Computed values

[BLYP] TiVC2 (space group P63/mmc): mean atomic volume = 9.9 Å3/atom
[SCAN] Ta2NbRu (space group P4/mmm, tetragonal), under biaxial strain of -1.5% in the (100) plane: computed bandgap energy = 0.00 eV